At the HSE06 hybrid DFT level, an intermetallic CaAu$_{2}$GaAl(100) slab in P4/nmm (4.3 Å thin film) shows a calculated band gap of 0.0 eV.